Calculations on hafnium tungsten oxide (HfWO$_{5}$) [C2/m, no. 12] with DFT (r2SCAN) yield a calculated largest eigenvalue gap in the neighborhood of the Fermi level of 2.256 eV and a calculated HOMO-LUMO energy gap ΔE$_{HL}$ of 2.256 eV.

Calculations on the neutral germanium self-interstitial (Ge$_{i}$) in VGeO$_{4}$ [I$\bar{4}$, no. 82] (30-atom cell) with DFT (r2SCAN) yield a calculated largest eigenvalue gap in the neighborhood of the Fermi level of 1.562 eV and a calculated HOMO-LUMO energy gap ΔE$_{HL}$ of 0.478 eV.

Calculations on a neutral vacant zinc site (Va$_{Zn}$) in zinc indium selenide (ZnIn$_{2}$Se$_{4}$) [P$\bar{4}$2m, no. 111] (28-atom cell) with WC yield a calculated largest eigenvalue gap in the neighborhood of the Fermi level of 0.246 eV and a calculated HOMO-LUMO energy gap ΔE$_{HL}$ of 0.246 eV. In experiments on undoped ZnIn2Se4 (phase not stated), the band gap is 1.82 eV (single crystal, photoelectric measurements).

Calculations on a bromine substitutional on iodine (Br$_{I}$) in francium yttrium indium iodide (Fr$_{2}$YInI$_{6}$) [Fm$\bar{3}$m, no. 225] (1 in 24) with DD-r²SCANH yield a calculated largest eigenvalue gap in the neighborhood of the Fermi level of 4.125 eV and a calculated HOMO-LUMO energy gap ΔE$_{HL}$ of 4.125 eV.